With HSE06 ΔSCF, we obtain for a Si atom (bonded to 1 H at 1.47 Å, 2 O at 1.62 to 1.76 Å and 1 Si at 2.31 Å; bonded to the added H; 0.2 Å into the Si from the interface) at interstitial H (charge +1; 0.5 Å into the amorphous SiO2 from the interface) in a stack of SiO2 on Si(001) (model 3) (remark: atoms' shifts narrowly missed their lab check; one small model of the interface; includes a wider rearrangement of the stack; the frozen core made Si's shifts 12% too large in test molecules) a core-level Si 2p binding-energy shift (relative to the mean line inside the Si without the defect) of 2.83 eV.

With DFT-HSE06, we obtain for copper in an interstitial position in B-diniobium pentoxide (remark: a lower state may be missing; a less sure level; may be too deep; less sure for a partly filled d or f shell; the host's gap is unsure; this method missed its lab check) a transition level above valence band (+1/0) of 4.06 eV and a transition level below conduction band (+1/0) of 0.11 eV.

Calculations on interstitial oxygen in wurtzite zinc monoxide [P6₃mc, no. 186] (charge 0, C1 but nearly Cs symmetry, local vibrational mode: the 3rd highest of 4, an asymmetric Zn-O-Zn stretch) with RPBE at r2SCAN's lattice (remark: its lab check passed, but had no case like this; may lie within the host's longitudinal optical band) yield a harmonic wavenumber of 587 cm-1.

Calculations on the etch reaction HfF4(s) + CH3COOH(g) → HfF3(CH3COO)(g) + HF(g) of HfF₄ in its bulk form [C2/c] with HSE06-D3(BJ)//r2SCAN+rVV10 (remark: only r2SCAN+rVV10 has a lab check's verdict) yield an overall reaction energy per atom removed of 2.45 eV.

With scalar-relativistic r2SCAN, we obtain for an isolated neutral Ca–Cs atom pair (lowest-energy electronic solution found, interaction potential in units of the bare nucleus–nucleus Coulomb energy) (remark: not checked against measurements) a screening function (0.6 Å apart) of 0.0401, a screening function (0.7 Å apart) of 0.0282, a screening function (0.8 Å apart) of 0.0208, a screening function (0.9 Å apart) of 0.0159, a screening function (1 Å apart) of 0.0123 and a screening function (1.1 Å apart) of 0.00935.

With PBEsol (partly with r2SCAN force constants) + T-matrix and Boltzmann transport, we obtain for chromium replacing zinc in ZnInGaO₄ (IGZO) [R3m, no. 160] (ordered approximant, q = +2 defect with 2 unpaired e⁻, 1E20 defects/cc, free-carrier scattering not included) (remark: the same calculation in r2SCAN missed its lab check on dopants that give free carriers; leaves out scattering by the defect's spin or reorientation; the real, disordered material conducts heat much less well) a mean phonon-defect scattering rate from the mass change alone (0.5 THz) of 0.00023 ns⁻¹, a mean phonon-defect scattering rate from the mass change alone (1 THz) of 0.0040 ns⁻¹, a mean phonon-defect scattering rate from the mass change alone (1.5 THz) of 0.022 ns⁻¹, a mean phonon-defect scattering rate from the mass change alone (2 THz) of 0.096 ns⁻¹, a mean phonon-defect scattering rate from the mass change alone (3 THz) of 1.6 ns⁻¹ and a mean phonon-defect scattering rate from the mass change alone (4 THz) of 4.8 ns⁻¹.

Calculations on an isolated neutral B–Fe atom pair (lowest-lying state found, measured from the free-atom dissociation limit) with scalar-relativistic ωB97M-V (remark: not checked against measurements) yield an interaction energy (1.4 Å apart) of -0.399 eV and an interaction energy (1.5 Å apart) of -1.218 eV.

With DFT-r2SCAN, we obtain for self-trapped holes (peroxide, charge state +2) in amorphous In-Ga-O (In:Ga = 3:1) (residing within a few Å of an O atom with states at the top of the valence band, original first shell: In at 2.02, 2.05 and 2.10 Å) (remark: a learned potential made the glass; not checked against measurements, and a related check on crystals missed; one site in one model) a transition level below conduction band (+2/0) of 1.25 eV and a transition level above valence band (+2/0) of 0.14 eV.

Calculations on CH₂C(CH₂)N(ads) on (Ni,Si)-terminated NiSi(111) (Si precoverage = 13.0 atoms/nm²) (A = 1.16 nm²) with r2SCAN+rVV10//rev-vdW-DF2 (remark: the same calculation in rev-vdW-DF2 missed its lab check on clean surfaces) yield a formation energy (against CH4(g), NH3(g) and H2(g)) of 2.76 eV.

With r2SCAN with semicore states, we obtain for an O atom (bonded to 1 Ga and 2 Zn at 1.86 to 2.02 Å) in amorphous In-Ga-Zn oxide (In:Ga:Zn = 2:2:1) (defect-free, quenched sample 4) (remark: such values missed their lab check; a learned potential made the glass) a quadrupole coupling C_Q of ¹⁷O of 4.06 MHz.

Calculations on the gas-phase reaction BiH2(NEtMe) → BiH3 + MeN=CHMe with ωB97M-V//PBE0-D3(BJ) (remark: not checked against measurements) yield a reaction enthalpy at 298 K of 43.3 kJ/mol, a Gibbs energy of reaction at 298 K and 1 bar of -2 kJ/mol, a Gibbs energy of reaction at 500 K and 1 bar of -34 kJ/mol and a Gibbs energy of reaction at 700 K and 1 bar of -65 kJ/mol.

Calculations on one added water molecule (whole or as two hydroxyls) in amorphous In-Ga-Zn oxide (In:Ga:Zn = 5:1:6) (mean over sites beside voids, Fermi level at the conduction band minimum, against water vapour) with HISS (remark: a learned potential made the glass; not checked against measurements, and a related check on crystals missed; without dispersion) yield a formation energy (charge 0, as two hydroxyls) of -1.09 eV and a formation energy (charge 0, as a whole molecule) of -0.46 eV.